First-principles data

r2SCAN+rVV10 predicts that trigonal aluminum carbide (Al2C) [P-3m1] has a density of states within about 0.2 eV of the Fermi level of 0.137 states/eV per atom.